Calculated properties

| crystal | case | functional | remark | result |
|---|---|---|---|---|
| Bi-substituted SiGe (F-43m, 3.7% Bi occupancy on the Ge site, 8.7×10²⁰ cm⁻³) | neutral dopants periodically arranged in the ordered alloy, cell fixed to the undoped r2SCAN one, site point group -43m | r2SCAN | not checked against measurements | mean nearest-neighbor distance of Bi 2.623 Å; displacement of Bi from the lattice site 0.00 Å; mean nearest-neighbor distance of the replaced atom in the undoped host 2.402 Å |
| 4H polytype of SiC (P6₃mc) with bismuth substituted for 2.08% of its carbon atoms (1.0×10²¹ dopants per cm³) | periodic array of neutral dopants, site beside 4 Si (hexagonal), at the undoped r2SCAN lattice, site symmetry 3m | r2SCAN | not checked against measurements; another form is close in energy, and other methods may prefer it | mean nearest-neighbor distance of Bi 2.358 Å; shortest nearest-neighbor distance of Bi 2.357 Å; longest nearest-neighbor distance of Bi 2.361 Å; displacement of Bi from the lattice site 0.02 Å; mean nearest-neighbor distance of the replaced atom in the undoped host 1.886 Å; mean linear lattice strain if the cell were freed 0.839 % |
| F-43m 3C-SiC with Bi impurities filling 3.7% of the Si sites (N_Bi = 1.8×10²¹ cm⁻³) | neutral dopants in a periodic supercell, lattice constants fixed at the undoped r2SCAN values, -43m site symmetry | r2SCAN | not checked against measurements | mean nearest-neighbor distance of Bi 2.121 Å; displacement of Bi from the lattice site 0.00 Å; mean nearest-neighbor distance of the replaced atom in the undoped host 1.887 Å |
| F-43m 3C-SiC with Bi impurities filling 6.25% of the C sites (N_Bi = 3.0×10²¹ cm⁻³) | neutral dopants in a periodic supercell, lattice constants fixed at the undoped r2SCAN values, -43m site symmetry | r2SCAN | not checked against measurements | mean nearest-neighbor distance of Bi 2.350 Å; displacement of Bi from the lattice site 0.00 Å; mean nearest-neighbor distance of the replaced atom in the undoped host 1.887 Å |